copper gallium fluoride CuGaF6 (space group R-3) by Boltzmann equation in r²SCAN+U (remark: without scattering by spins) => r2SCAN+U Boltzmann-transport phonon thermal conductivity anisotropy factor (highest/lowest direction) at room temperature 1.47, lowest directional κ_L at room temperature (r2SCAN+U, phonon BTE) 12.07 W m⁻¹ K⁻¹, isotropically averaged lattice contribution to the thermal conductivity at room temperature (DFT+U, r2SCAN functional) 13.96 W m⁻¹ K⁻¹
bismuth iron gallium oxide Bi2FeGaO6 (space group P1) by Boltzmann equation in r²SCAN+U (remark: without scattering by spins) => r2SCAN+U Boltzmann-transport phonon thermal conductivity anisotropy factor (highest/lowest direction) at room temperature 2.31, lowest directional κ_L at room temperature (r2SCAN+U, phonon BTE) 1.16 W m⁻¹ K⁻¹, isotropically averaged lattice contribution to the thermal conductivity at room temperature (DFT+U, r2SCAN functional) 1.92 W m⁻¹ K⁻¹
Mn2V3O8 (space group C2/m) by Boltzmann equation in r²SCAN+U (remark: without scattering by spins) => r2SCAN+U Boltzmann-transport phonon thermal conductivity anisotropy factor (highest/lowest direction) at room temperature 1.43, lowest directional κ_L at room temperature (r2SCAN+U, phonon BTE) 4.79 W m⁻¹ K⁻¹, orientation-averaged phonon thermal conductivity at room temperature from r²SCAN+U Boltzmann transport calculations 5.55 W m⁻¹ K⁻¹, average lattice thermal conductivity at room temperature for a grain size of 50 nm (r2SCAN+U) 3.4 W m⁻¹ K⁻¹
monoclinic Gd2MoO6 by Boltzmann equation in r²SCAN+U (remark: without scattering by spins) => r2SCAN+U Boltzmann-transport phonon thermal conductivity anisotropy factor (highest/lowest direction) at room temperature 1.41, lowest directional κ_L at room temperature (r2SCAN+U, phonon BTE) 2.33 W m⁻¹ K⁻¹, orientation-averaged phonon thermal conductivity at room temperature from r²SCAN+U Boltzmann transport calculations 2.70 W m⁻¹ K⁻¹
monoclinic cobalt(II) metavanadate by Boltzmann equation in r²SCAN+U (remark: without scattering by spins) => r2SCAN+U Boltzmann-transport phonon thermal conductivity anisotropy factor (highest/lowest direction) at room temperature 2.55, lowest directional κ_L at room temperature (r2SCAN+U, phonon BTE) 2.65 W m⁻¹ K⁻¹, isotropically averaged lattice contribution to the thermal conductivity at room temperature (DFT+U, r2SCAN functional) 4.68 W m⁻¹ K⁻¹
lanthanum bismuth nickel oxide LaBi3Ni4O12 (space group P1) by Boltzmann equation in r²SCAN+U (remark: without scattering by spins) => r2SCAN+U Boltzmann-transport phonon thermal conductivity anisotropy factor (highest/lowest direction) at room temperature 1.30, lowest directional κ_L at room temperature (r2SCAN+U, phonon BTE) 1.77 W m⁻¹ K⁻¹, isotropically averaged lattice contribution to the thermal conductivity at room temperature (DFT+U, r2SCAN functional) 2.00 W m⁻¹ K⁻¹
Li4 Ni3 O16 Sb2 Ti3 (space group Cm) by Boltzmann equation in r²SCAN+U (remark: without scattering by spins) => r2SCAN+U Boltzmann-transport phonon thermal conductivity anisotropy factor (highest/lowest direction) at room temperature 1.47, lowest directional κ_L at room temperature (r2SCAN+U, phonon BTE) 3.74 W m⁻¹ K⁻¹, orientation-averaged phonon thermal conductivity at room temperature from r²SCAN+U Boltzmann transport calculations 4.68 W m⁻¹ K⁻¹, average lattice thermal conductivity at room temperature for a grain size of 50 nm (r2SCAN+U) 2.6 W m⁻¹ K⁻¹
Mn2VO5 (space group C2/c) by Boltzmann equation in r²SCAN+U (remark: without scattering by spins) => r2SCAN+U Boltzmann-transport phonon thermal conductivity anisotropy factor (highest/lowest direction) at room temperature 1.84, lowest directional κ_L at room temperature (r2SCAN+U, phonon BTE) 2.60 W m⁻¹ K⁻¹, isotropically averaged lattice contribution to the thermal conductivity at room temperature (DFT+U, r2SCAN functional) 3.57 W m⁻¹ K⁻¹